{"compound": "BeZnTe2", "space_group": "I-42d", "method": "WC", "remark": "doubtful: it includes the strain energy of another functional's geometry", "ΔE (vs. P-4m2 phase) [meV per atom]": -12.08}